First-principles data

Formula; Symmetry; Case; Functional; Remark; Result
Mg₄PdZn₂; R3̄m, No. 166; -; PET-OMat-S (machine-learned potential); -; "elastic constant C44 25.03 GPa; Poisson's ratio (Hill average) 0.294; longitudinal speed of sound in a polycrystal 4.474 km/s; transverse speed of sound in a polycrystal 2.416 km/s; elastic Debye temperature 300.9 K"
Fe₆GaSn; P6̄m2, No. 187; -; SevenNet-l3i5 (machine-learned potential); -; "elastic constant C44 40.78 GPa; Poisson's ratio (Hill average) 0.349; longitudinal speed of sound in a polycrystal 4.766 km/s; transverse speed of sound in a polycrystal 2.295 km/s; elastic Debye temperature 325.9 K"
Fe₃Pt₄Si; I4/mmm, No. 139; on the lattice of Fe3Co4Si; DFT (PBEsol); -; "elastic constant C44 -222.7 GPa; largest spin moment on one atom 2.369 μB"
CrNi5; P4/mmm; -; MEAM (force field); -; "elastic constant C44 117.1 GPa; Poisson's ratio (Hill average) 0.307; longitudinal speed of sound in a polycrystal 5.845 km/s; transverse speed of sound in a polycrystal 3.086 km/s; elastic Debye temperature 460.5 K"
La₂Ru₃CoGa₄; P4̄m2, No. 115; -; PET-OMat-S (machine-learned potential); -; "elastic constant C44 20.46 GPa; Poisson's ratio (Hill average) 0.375; longitudinal speed of sound in a polycrystal 4.072 km/s; transverse speed of sound in a polycrystal 1.819 km/s; elastic Debye temperature 229.5 K"
In₂BiSb; P4̄m2, No. 115; -; SevenNet-0+D3(BJ) (machine-learned potential); -; "elastic constant C44 12.86 GPa; Poisson's ratio (Hill average) 0.377; longitudinal speed of sound in a polycrystal 2.888 km/s; transverse speed of sound in a polycrystal 1.284 km/s; elastic Debye temperature 129.8 K"
Pd₃NiAu₂; P4/mmm, No. 123; -; EAM (force field); -; "elastic constant C44 61.00 GPa; Poisson's ratio (Hill average) 0.393; longitudinal speed of sound in a polycrystal 3.949 km/s; transverse speed of sound in a polycrystal 1.661 km/s; elastic Debye temperature 226.8 K"
Mo₃Al₄; I4/mmm, No. 139; -; PET-OMat-S (machine-learned potential); -; "elastic constant C44 105.8 GPa; Poisson's ratio (Hill average) 0.317"
SrLi₂InGe; I4mm, No. 107; -; PET-OMAD-S (machine-learned potential); -; "elastic constant C44 22.61 GPa; Poisson's ratio (Hill average) 0.273; longitudinal speed of sound in a polycrystal 3.433 km/s; transverse speed of sound in a polycrystal 1.919 km/s; elastic Debye temperature 221.9 K"
Au7Mn2; P-31m; -; SevenNet-l3i5 (machine-learned potential); not the ground state; "elastic constant C44 16.78 GPa; Poisson's ratio (Hill average) 0.445; longitudinal speed of sound in a polycrystal 2.697 km/s; transverse speed of sound in a polycrystal 0.848 km/s; elastic Debye temperature 111.9 K"
NiCu₅Al₄; P3m1, No. 156; -; SevenNet-l3i5 (machine-learned potential); -; "elastic constant C44 38.44 GPa; Poisson's ratio (Hill average) 0.369; longitudinal speed of sound in a polycrystal 5.505 km/s; transverse speed of sound in a polycrystal 2.505 km/s; elastic Debye temperature 354.9 K"
MoIrCo₃Ni₃; P4̄m2, No. 115; -; MACE-MPA-0 (machine-learned potential); -; "elastic constant C44 141.7 GPa; Poisson's ratio (Hill average) 0.283; longitudinal speed of sound in a polycrystal 5.687 km/s; transverse speed of sound in a polycrystal 3.130 km/s; elastic Debye temperature 456.1 K"